Calculated properties

scalar-relativistic ωB97M-V predicts that the Si–Os pair (neutral atoms, isolated) (lowest electronic state found, spin-unrestricted) (remark: unlike r2SCAN's) has a net number of unpaired electrons at 0.6 Å of 0.00.

scalar-relativistic r2SCAN predicts that the Cs–Lu pair (neutral atoms, isolated) (lowest electronic state found, relative to the separate atoms) (remark: not checked against measurements) has a two-body interaction energy at 1.5 Å separation of 44.73 eV, a two-body interaction energy at 1.6 Å separation of 31.62 eV, a two-body interaction energy at 1.8 Å separation of 16.11 eV, a two-body interaction energy at 2 Å separation of 8.204 eV, a two-body interaction energy at 2.2 Å separation of 4.097 eV and a two-body interaction energy at 2.4 Å separation of 1.935 eV.